HISS gives a sheet of ZrICl in C2/m (1 layer) a computed band gap of 1.35 eV.